amorphous indium tin oxide (In:Sn = 1:1 in atomic ratio) with interstitial hydrogen, average over sites | HISS (remark: a learned potential made the glass; not checked against measurements; some of its traps are shallow in r2SCAN, and may ionise in a larger cell) | E_rel of OH next to two trapped electrons (charge -1, hydride taken as zero): -1.01 eV
interstitial hydrogen in amorphous indium–gallium–tin–zinc oxide, In:Ga:Sn:Zn = 2:1:1:2, average over sites | HSE06 (relaxed in HSE06) (remark: a learned potential made the glass; not checked against measurements; some of its traps are shallow in r2SCAN, and may ionise in a larger cell) | E_rel of OH next to two trapped electrons (charge -1, hydride taken as zero): -0.54 eV